Simulation summary

Within r2SCAN+rVV10, the reaction [C4H10O3Si]H* + Ru(EtCp)2 → [C4H10O3Si]Ru(EtCp)* + EtCpH (Ru(EtCp)2 = bis(ethylcyclopentadienyl)ruthenium) at a full inhibitor layer of butyltrihydroxysilane (bound by Si(nBu)(OH)3 → SiC4H11O3* + H*; 2.8 per nm²) on methylated a-SiO2 slab modeling SiOCH, bearing 2.8 Si-CH3 groups and 1.4 OH groups per nm² (1.45 nm² cell) (remark: not checked against measurements; one patch of a glass that a learned potential made; the slab may have a lower form) is found to have a ΔE‡ relative to the separated reactants of 1.61 eV, an activation barrier from the adsorbed state of 2.41 eV, an E(adsorbed products) − E(separated reactants) of 0.58 eV and a reaction energy from the separated reactants to the separated products of 2.14 eV.